Calculated properties

| Crystal | Space group | Case | Theory | Remark | Result |
|---|---|---|---|---|---|
| SiGe | No. 156 | +1.2% biaxial strain in the (0001) plane | DFT (PBEsol) | - | lattice constant a 3.976 Å; lattice constant c 9.580 Å; density 3.825 g/cm³; mean distance to the nearest neighbour 2.407 Å; shortest distance from Si to its first shell of neighbours 2.401 Å; longest distance from Si to its first shell of neighbours 2.426 Å |
| Cd₂STe | No. 160 | - | hybrid DFT (HSE06) | - | calculated smallest direct gap 0.917 eV |
| PdCoRu₂ | No. 123 | on the lattice of Fe2CoPd | PW91 | doubtful | magnetic moment 0.42 μB per atom |
| NbHfC₂ | No. 123 | - | DFT (PBE) | - | volume 11.7 Å³ per atom |
| Sr₂NaSiI | No. 99 | - | PET-MAD-S 1.6 (machine-learned potential) | - | bulk modulus 17 GPa |
| Nb4TiN5 | I4/mmm | - | DFT (PBEsol) | - | density of states within about 0.2 eV of the Fermi level 0.455 states/eV per atom |
| HfSnS4 | P-3m1 | on the lattice of HfSnSe4 | HSEsol | - | calculated smallest direct gap 2.511 eV |
| Mg2CuGe | F-43m | - | PET-OMat-S (machine-learned potential) | - | volume 17.4 Å³ per atom |
| L10 MnPd | P4/mmm | +3.6% shear strain between [100] and [001] | LAK | - | magnetic moment 0.00 μB per atom |
| Al₂ZnP₂I₂ | No. 5 | - | HSE06@PBE | - | calculated band gap 1.78 eV |
| magnesium sulphide | No. 186 | -2.4% biaxial strain in the (0001) plane | DFT (LDA) | - | calculated band gap 3.41 eV |
| TaZrC₂ | No. 166 | +1% uniaxial strain along [0001] | DFT (PBEsol) | - | density of states within about 0.2 eV of the Fermi level 0.286 states/eV per atom; mean Fermi velocity 7.216 10⁵ m/s; energy relative to the unstrained cell 1.560 meV/atom; uniaxial stress, positive in tension 4.324 GPa |